DFT results

r²SCAN run on Cu diffusion in Ru (bulk) (remark: this method missed its lab check) finished: migration barrier of the pair of substitutional Cu and a vacancy on Ru sites = 2.12 eV